Crystal  Space group  Theory  Remark  Formation energy referenced to the C2/m phases of Mn2V2O7 and Mn2P2O7 [meV atom⁻¹]
Mn2VPO7  #8  WC  doubtful: it includes the strain energy of another functional's geometry  -20.14